With HSE06 on r2SCAN geometries, we obtain for an O atom (bonded to 2 Ga; 2.88 Å from the defect) at an O vacancy holding one H (charge +1; as H on metal; the missing O was bonded to 2 In, 1 Ga and 1 Zn; nearest metals Ga at 2.1 Å, In at 2.2 Å, Zn at 2.3 Å, In at 2.9 Å and Ga at 3.5 Å) in amorphous In-Ga-Zn oxide (In:Ga:Zn = 2:3:1) (remark: such values missed their lab check; a learned potential made the glass) a ¹⁷O quadrupolar coupling constant C_Q of -5.13 MHz.
Calculations on an H atom (neighbours In at 1.89 Å (which has 4 O), In at 2.01 Å (5 O); nearest O at 2.40 and 2.51 Å) at an O vacancy holding one H (charge -1; as H on metal; the missing O was bonded to 1 In and 2 Ga; nearest metals Ga at 1.6 Å, In at 1.7 Å, Ga at 2.2 Å, Ga at 3.3 Å and In at 3.4 Å) in indium gallium oxide (amorphous, 1 In per 5 Ga) with DFT-r2SCAN (remark: such values missed their lab check, which had only other elements; a learned potential made the glass; metals trap two of the electrons, and in HSE06 such forms are almost never as stable as charge +1; includes a lasting rearrangement of the glass) yield a C_Q (e²qQ/h) of ²H of 0.036 MHz and an EFG asymmetry parameter η of 0.80.
With DFT-r2SCAN, we obtain for the 11 O atoms (those within 4 Å of the defect) at an O vacancy (charge +2; the missing O was bonded to 4 In; nearest metals In at 2.1 Å, In at 2.1 Å, In at 2.6 Å, In at 3.0 Å and In at 3.5 Å) in non-crystalline In$_{2}$O$_{3}$ (remark: not checked against measurements; a learned potential made the glass; without the cell's charged background, about 0.2 eV higher per unit of positive charge) a site-averaged initial-state O 1s CLBE shift relative to the same sites without the defect of 0.15 eV.
With LDA on r2SCAN+rVV10 geometries, we obtain for a free-standing ($\bar{1}$11) slab of monoclinic (P21/c) ZrO$_{2}$ with 6 cation layers (with 2 H2O taken up on each face, doped with 2 N for O and 1 O vacancy per 44 Å² cell, dopants in the outermost cation layer) (remark: not checked against measurements) a nitrogen doping energy ΔE for film + NH$_{3}$ → doped film + H$_{2}$O of 1.251 eV per N.
With r2SCAN+rVV10, we obtain for a 3-atom Fe cluster on TiN(111), with a full layer of O in the places of the next N (lowest heaped or upright form) (remark: an idealized termination) a minimum Fe-Fe interatomic distance in the cluster of 2.29 Å, a nearest-neighbour distance to surface O of 2.01 Å, a Q$_{Bader}$ of the cluster of 1.86 e, a sum of the Hirshfeld spin moments of the cluster atoms of 10.0 μ_B and a cluster adhesion energy referenced to the unrelaxed gas-phase cluster in its supported shape (positive means bound) of 4.40 eV.
With rev-vdW-DF2, we obtain for the reaction Zr(C2H4)CpCl2* → ZrCpCl2* + C2H4* on Al-terminated D023-ZrAl3(110) a Zr–C distance in the transition state, breaking bond of 3.28 Å, a magnitude of the imaginary frequency at the transition state in the rigid-slab approximation of 60 cm⁻¹, a transition-state net Bader charge of the adsorbate of -1.74 e and a ZPE correction to the forward barrier of 0.00 eV.
With r2SCAN with half a core hole, we obtain for an O atom (neighbours Zn at 1.84 Å (which has 4 O), Zn at 1.92 Å (4 O), Zn at 1.92 Å (4 O)) in gallium zinc oxide (amorphous, 1 Ga per 5 Zn) (quenched sample no. 4, free of defects, convolved with a 1 eV broadening function, energies calibrated on the observed peak of ZnO) (remark: such values missed their lab check; a learned potential made the glass) an O K-edge XANES onset energy at σ = 0.25 Mb of 531.62 eV, an O K-edge XAS centroid (528–548 eV) of 538.89 eV, an O K-edge XAS peak position (1st of 5 peaks) of 533.8 eV, a position of the 2nd of 5 oxygen K-edge absorption peaks of 536.4 eV, an O K-edge photoabsorption peak location (no. 3 of 5) of 537.8 eV and an O K-edge XAS peak position (4th of 5 peaks) of 542.8 eV.
Calculations on the band of the scissor of NH2 bonded to Ga (2 modes per cell) at the reacting site after the step N-H* + HfCl4 → N-HfCl3* + HCl on NH$_{2}$/H-terminated GaN(10$\bar{1}$0) (one NH$_{2}$ on each surface Ga, one H on each surface N) (simulation cell of 1.0 nm²) with r2SCAN+rVV10 (remark: not checked against measurements; the product may have lower forms) yield an infrared intensity I$_{⊥}$ (per cell, field perpendicular to the surface plane) of 7.1 km/mol.
Calculations on splitting of chemisorbed Al(CH$_{3}$)$_{3}$Cl into adsorbed Al(CH$_{3}$)$_{3}$ and a chlorine adatom on Al-terminated Ni$_{2}$Al$_{3}$(10$\bar{1}$1) with harmonic transition-state theory on r2SCAN+rVV10//rev-vdW-DF2 (remark: the same calculation in rev-vdW-DF2 missed its lab check on barriers; the saddle has no imaginary mode on a rigid slab; an earlier saddle may be higher) yield a log10 of the forward rate coefficient in s⁻¹ at 200 °C of 10.3, a log10 of the forward rate coefficient in s⁻¹ at 300 °C of 10.5, a log10 of the forward rate coefficient in s⁻¹ at 400 °C of 10.6 and a log10 of the reverse reaction rate per site in s⁻¹ at unit coverages and 300 °C of 7.5.
With DD-PBE0 on r2SCAN geometries, we obtain for an extra Sr atom in hydrogenated amorphous silicon nitride (SiN:H) with 20% H (charge 0, mean over cells) (remark: not checked against measurements; the glass is a bond-switching model; a lower path may be missing; the guest binds to a flaw of the glass in some cells) a ΔE‡ for 10 Å migration from the lowest-energy site of 3.22 eV.
Calculations on OH⁻-induced rupture of the Si-O linkage in the Si(OSiH$_{3}$)$_{2}$(OH)-OH cluster (a model of SiO$_{2}$) in aqueous solution (3 added explicit waters, c(etchant) = 1 mol/L, along the associative path) with ωB97M-V/C-PCM//B3LYP-D4 (remark: this method missed its lab check) yield a free energy of activation ΔG$_{act}$ (25 °C, max. rise from reactants or any prior minimum) of 53.4 kJ/mol and a per-bond log10 TST rate (rate in s⁻¹) for 1 M etchant at T = 25 °C of 3.4.
With r2SCAN ΔSCF on HSE06 geometries, we obtain for a Si atom (bonded to 1 O at 1.68 Å and 3 Si at 2.39 to 2.49 Å; 1.3 Å from the defect's centre; 0.3 Å into the Si from the Si/SiO2 interface at the channel's upper face) at an O vacancy (charge 0; 0.1 Å into the amorphous SiO2 from the Si/SiO2 interface at the channel's upper face) in a stack of ZrO$_{2}$/SiO$_{2}$/Si(001) (remark: atoms' shifts narrowly missed their lab check; one small model of the interface; the frozen core made Si's shifts 12% too large in test molecules) a ΔBE(Si 2p) vs. the interior mean of defect-free Si of 1.36 eV.
Calculations on Mn substituting for Si at the coincidence interface of Si-terminated CoSi2(111) with N-terminated WC-type TaN(0001) (one solute atom per 0.86 nm², matched at 7:12 surface cells, rotated by 10.9°, TaN strained by -2.2% and -2.2%) with DFT-PBEsol (remark: the same calculation in r2SCAN missed its lab check; an idealized interface, with no sites tried inside the TaN; a lower structure may exist; the clean interface may be only metastable; the conductor would break within itself first; the fracture surfaces are metastable) yield a Rice-Wang change in work of separation per solute atom, solute on the CoSi$_{2}$ fracture surface (negative if embrittling) of -0.22 eV.
With one-shot HSE06 on r2SCAN+rVV10 orbitals and geometries, we obtain for a vacuum-separated Hf$_{0.5}$Zr$_{0.5}$O$_{2}$ (100) slab containing 8 cation planes and constructed from the tetragonal structure (space group P42/nmc) (Miller indices referred to a 3.6 × 3.6 × 5.2 Å cell, alternating Hf and Zr planes, 1×2 supercell, clean surfaces) (remark: not checked against measurements; it may have no barrier to the lower form; only metastable) a surface energy σ (mean of both faces) of 1.49 J/m^2 and an E$_{rel}$ (reference: bulk monoclinic P21/c) of 555.3 meV per cation.
Calculations on a Ga atom (bonded to 5 O; to 4 O without the defect; 2.12 Å from the defect) at an O vacancy (charge +2; the missing O was bonded to 1 In and 2 Ga; nearest metals Ga at 1.9 Å, Ga at 2.1 Å, In at 2.4 Å, In at 3.4 Å and In at 3.6 Å) in indium gallium oxide (amorphous, 1 In per 1 Ga) with DFT-r2SCAN (remark: not checked against measurements; a learned potential made the glass; without the cell's charged background, about 0.2 eV higher per unit of positive charge; with the core hole its sign may differ) yield a Ga 1s binding energy shift without final-state effects, relative to the Ga average in the defect-free film of 0.49 eV and an initial-state gallium 1s core-electron binding energy minus that of the same atom without the defect of 0.63 eV.
With DFT-HSE06, we obtain for a Si atom (bonded to 2 O at 1.62 to 1.84 Å and 2 C at 1.85 to 1.87 Å; 1.9 Å from the defect's centre; 0.7 Å into the 4H-SiC from the interface) at a C vacancy (charge +2; 0.8 Å into the 4H-SiC from the interface) in a stack of SiO$_{2}$/4H-SiC(11$\bar{2}$0) stack (remark: one small model of the interface; atoms move off their sites) a ground-state intrinsic atomic orbital charge q$_{IAO}$ of Si of 1.43 e.